According to rev-vdW-DF2, a freestanding sheet of Ta₇Se₁₂ (C2/m) (1 layer) has a WF of 5.4 eV.
According to r²SCAN, CaPd₃Ge₂ (P6₃/mmc) has a lattice parameter a of 4.343 Å and a lattice constant c of 13.15 Å.
At the HSE06 level, sodium at the magnesium position in Mg₂CdZn₂Te₅ (I4̄m2) (1 in 6) shows a theoretical largest energy gap near the Fermi level of 2.123 eV and a theoretical energy gap between occupied and unoccupied states of 0.000 eV.
At the PET-OMat-S+D3(BJ) (machine-learned potential) level, germanium at the gallium position (site 2 of 8) in ordered GaP₀.₆₂₅As₀.₃₇₅ (P3m1) (1 in 24) shows a substitution energy E_sub of 1.2 eV.
At the HSE06 level, the (110) Ta₂WMo₆ surface (C2/m) (8.4 Å film) shows a theoretical energy gap of 0.0 eV.
At the MVS level, the (110) ScAg₄ surface (I4/m) (13.8 Å film) shows a DOS within ~0.2 eV of EF of 0.561 states/eV per atom.
At the rev-vdW-DF2 level, mercury at the aluminum position in Pt₂PdAl (P4/mbm) (1 in 8) shows a DOS within ~0.4 eV of EF of 0.587 states/eV per atom.
At the r²SCAN level, ZrFeCo2 (C2/m) shows a lattice parameter a of 8.563 Å, a lattice parameter b of 4.944 Å and a lattice constant c of 8.254 Å.